Computed values

Formula & Space group & Case & Theory & Remark & Result \\
\hline
α-quartz SiO2 & P3221 & Zr on Si's site next to interstitial O, net spin 1 μB at charge -1 and 0 μB at charge -2, in a metastable form at charge -2 & HISS & such values missed their lab check & classical (Franck-Condon) emission energy for radiative electron capture at charge -1 1.46 eV; vertical absorption energy for exciting an electron from the defect at charge -2 to the conduction band 6.35 eV; vertical photoluminescence energy for hole capture at charge -2 2.62 eV; vertical valence-band-to-defect transition energy, initial charge -1 7.51 eV \\
MgO & Fm-3m & Os on Mg's site, net spin 3 μB at charge +3 and 2 μB at charge +2 & HISS & such values missed their lab check & classical (Franck-Condon) emission energy for radiative electron capture at charge +3 4.74 eV; vertical absorption energy for exciting an electron from the defect at charge +2 to the conduction band 7.15 eV; vertical photoluminescence energy for hole capture at charge +2 0.66 eV; vertical valence-band-to-defect transition energy, initial charge +3 3.07 eV \\
wurtzite GaN & - & Cd replacing Ga neighboring Ca replacing Ga, total magnetic moment 1 μB for q = -1 and 0 μB for q = -2, metastable configuration at q = -2 & DFT (r2SCAN) & the pair isn't bound at some charges; such energies were too low in their lab check & classical (Franck-Condon) emission energy for radiative electron capture at charge -1 1.01 eV; vertical absorption energy for exciting an electron from the defect at charge -2 to the conduction band 1.77 eV; vertical photoluminescence energy for hole capture at charge -2 0.59 eV; vertical valence-band-to-defect transition energy, initial charge -1 1.35 eV \\
m-HfO$_{2}$ & - & O vacancy neighboring Ba replacing Hf, 3-fold Hf-coordinated O site, mean distance 2.08 Å, total magnetic moment 1 μB for q = -1 and 0 μB for q = -2 & hybrid DFT (HSE06) & the host also self-traps holes; such energies were too low in their lab check & vertical photoluminescence energy for hole capture at charge -2 4.21 eV \\
anatase TiO$_{2}$ & - & Mn replacing Ti, μ$_{tot}$(q = 0) = 3 μB, μ$_{tot}$(q = -1) = 4 μB & DD-r2SCAN & such values missed their lab check & classical (Franck-Condon) emission energy for radiative electron capture at charge 0 0.38 eV; vertical absorption energy for exciting an electron from the defect at charge -1 to the conduction band 2.58 eV \\
rutile GeO2 & P42/mnm & vacancy of Ge, net spin 1 μB at charge -3 and 0 μB at charge -4 & HISS & such values missed their lab check & classical (Franck-Condon) emission energy for radiative electron capture at charge -3 0.64 eV; vertical absorption energy for exciting an electron from the defect at charge -4 to the conduction band 3.91 eV; vertical photoluminescence energy for hole capture at charge -4 1.13 eV; vertical valence-band-to-defect transition energy, initial charge -3 4.40 eV \\
3C-SiC & F$\bar{4}$3m & Au replacing Si, μ$_{tot}$(q = +1) = 2 μB, μ$_{tot}$(q = 0) = 3 μB & hybrid DFT (HSE06) & such energies were too low in their lab check & classical (Franck-Condon) emission energy for radiative electron capture at charge +1 1.45 eV; vertical absorption energy for exciting an electron from the defect at charge 0 to the conduction band 1.89 eV; vertical photoluminescence energy for hole capture at charge 0 0.34 eV; vertical valence-band-to-defect transition energy, initial charge +1 0.78 eV \\
alpha-Al$_{2}$O$_{3}$ & R$\bar{3}$c & O vacancy neighboring N replacing O, total magnetic moment 1 μB for q = +2 and 0 μB for q = +1, metastable configuration at q = +1 & hybrid DFT (HSE06) & such energies were too low in their lab check & classical (Franck-Condon) emission energy for radiative electron capture at charge +2 4.54 eV; vertical absorption energy for exciting an electron from the defect at charge +1 to the conduction band 7.63 eV; vertical photoluminescence energy for hole capture at charge +1 0.48 eV; vertical valence-band-to-defect transition energy, initial charge +2 3.57 eV \\